Calculated properties

crystal	symmetry	case	theory	remark	γ_surf [J m-2]
(110)-oriented Sc3Pd2 surface	#123	4.6 Å slab	HSE06 hybrid DFT	doubtful: it includes the strain energy of another functional's geometry	1.12
(101)-oriented Sc2RuZn2 surface	#139	12.6 Å slab	SG4	doubtful: it includes the strain energy of another functional's geometry	1.96
NaPoSe2	I41/amd	(001) surface, 11.9 Å film	r²SCAN+SOC	doubtful: it includes the strain energy of another functional's geometry	0.31
W4Cr5	I4/mmm	(110) surface, 12.6 Å film	r²SCAN+rVV10	-	3.59